Simulation summary

According to HSE06, a neutral Ti interstitial (Ti_i) in Cu1 Si4 Ti4 (C2/m) (27-atom cell) has a density of electronic states g(E) within roughly 0.4 eV on either side of the Fermi level of 0.360 states/eV per atom.